Task: estimate the r²SCAN+U result for Cs2CoF6 (cesium hexafluorocobaltate(IV)) (space group Fm-3m).
Answer: Cs 5p orbital occupancy per atom 6.0, occupied Cs 5p band center relative to the valence band maximum -4.45 eV, Co 3d orbital occupancy per atom 6.7, occupied Co 3d band center relative to the valence band maximum -3.36 eV, F 2p orbital occupancy per atom 5.6 and occupied F 2p band center relative to the valence band maximum -1.91 eV

Task: estimate the DFT-r2SCAN result for CCo2SnY (space group Cmcm).
Answer: real permittivity ε′ at 633 nm 0.98 and imaginary permittivity ε″ at 633 nm 19

Q: What does r²SCAN+rVV10 give for AsBr2Cs5S4 (space group Amm2)?
A: The E_form is -1.34 eV atom⁻¹.

Q: What does DFT-HSE06 give for Cu3FK2O12P3Zn (space group P21/m)?
A: The calculated E_gap is 4.05 eV.

Task: estimate the DFT-r2SCAN result for HfPtZr (space group P4/mmm).
Answer: Drude plasma energy ħΩ_p 4.99 eV, vF,rms 6.38 ×10⁵ m/s, product of electrical resistivity ρ and carrier mean free path λ 12.9 ×10⁻¹⁶ Ω m², minimum plasma frequency 4.46 eV, maximum plasma energy ħω_p 5.23 eV and ρ × λ (best axis) 11.8 ×10⁻¹⁶ Ω m²

Q: What does r²SCAN+rVV10 give for K4P4S12Si (space group C2/c)?
A: The K 3p orbital occupancy per atom is 6.0, the occupied K 3p band center relative to the valence band maximum is -12.69 eV, the Si 3p orbital occupancy per atom is 2.2, the P 3p orbital occupancy per atom is 2.9, the S 3p orbital occupancy per atom is 4.6 and the occupied S 3p band center relative to the valence band maximum is -2.15 eV.

Q: What does DFT-r2SCAN give for Y12Cu6Ga (space group Im-3)?
A: The E_form is -0.22 eV atom⁻¹.

Q: What does r²SCAN+rVV10 give for Ba3LaS4 (space group Cmmm)?
A: The luminous transmittance of a 10 nm thick film is 95 %, the width of the photon-energy range with hyperbolic dispersion is 0.00 eV and the absorptive part ε2 of the interband dielectric function averaged from 800 to 2500 nm is 0.69.